Simulation summary

When rhombohedral Os₂Be₇Si₂B [R3m] is calculated with phonons alone in PBEsol, at 300 K, the electron mean free path λ (300 K) is 6.2 nm. We ran phonons alone in PBEsol, at 300 K on NaCl-type thorium monosulphide and found that its electron mean free path λ (300 K) is 15.6 nm. We ran phonons alone in PBEsol, at 300 K on orthorhombic TiTa₂NbB₄ [Pmm2] and found that its electron mean free path λ (300 K) is 15.3 nm. We ran phonons alone in PBEsol, at 300 K on rhombohedral Li₂TaH₅ [R-3m] and found that its electron mean free path λ (300 K) is 2.8 nm. We ran phonons alone in PBEsol, at 300 K on TaGa3 [I4/mmm] and found that its electron mean free path λ (300 K) is 17.9 nm. When La2Ge2S [R-3m] is calculated with phonons alone in PBEsol, at 300 K, the electron mean free path λ (300 K) is 5.0 nm. We ran phonons alone in PBEsol, at 300 K on B2 PdIn and found that its electron mean free path λ (300 K) is 8.2 nm. We ran phonons alone in PBEsol, at 300 K on rhombohedral InTiS₂ [R-3m] and found that its electron mean free path λ (300 K) is 3.7 nm.